{"formula": "Nb2ZrSe4Te2", "sg": "P-3m1", "xc": "r2SCAN+D3(BJ)", "volume [Å³/atom]": 24.8}
{"formula": "Sc5InN6", "sg": "P2/m", "xc": "TPSS", "volume [Å³/atom]": 11.7}